Task: estimate the MACE-MPA-0 (machine-learned potential) result for LaN2OTa in Fmmm, orthorhombic.
Answer: volume 13.3 A^3/atom